bare W(110) slab, (cyclopentadienyl)tris(dimethylamido)hafnium adsorbed on a full inhibitor layer of trichloro(propyl)silane (bound by Si(nPr)Cl3 → SiC3H7* + 3 Cl*; 1.3 per nm²), 1.48 nm² cell / r2SCAN+rVV10 (remark: the inhibitors move aside, over an unknown barrier) / shortest distance from the molecule's H to the surface's W 2.13 Å / height of the precursor's Hf above the undisturbed layer's top heavy atom 1.2 Å / net Bader charge of the adsorbed molecule 0.07 e
beta-gallium(III) oxide in C2/m, V_O-V_O pair, on the O site with 3 Ga neighbours at a mean 1.91 Å and the O site with 3 Ga neighbours at a mean 1.87 Å, net spin 0 μB at charge +2 and 1 μB at charge +1 / DFT (r2SCAN) (remark: one charge is never the lowest (negative U); from an extrapolated curve; such barriers missed their lab check, and real ones can be far lower) / classical capture barrier from the configuration-coordinate curves (electron capture at charge +2) 0.09 eV / Marcus capture barrier (electron capture at charge +2) 0.09 eV
clean (010)-oriented NiSi surface (Pnma convention, b shorter than a and c), Al atom (in C4H10AlO; bonded to O and C, and to Ni and Si of the surface) of reacted AlMe2(OiPr) (split into C4H10AlO (on Ni and Si) and CH3 (on Si)), coverage 0.44 per nm² / PBEsol ΔSCF on r2SCAN+rVV10 geometries (remark: not checked against measurements; the thin slab distorts; the surface is metastable, as it has a lower form; other products may be lower) / core-level Al 2p3/2 binding-energy shift (relative to Al bonded to O and 2 C in gaseous AlMe2(OiPr), after adding the adsorbate-free surface's work function) -1.77 eV
loss of one H atom from adsorbed CH3CO to the Ir(111) surface, leaving CH2CO* and H*, at a zinc precoverage of 15.5 atoms per nm², 1.03 nm² cell / RPBE//rev-vdW-DF2 (remark: not checked against measurements) / reaction energy (each species adsorbed separately) 1.41 eV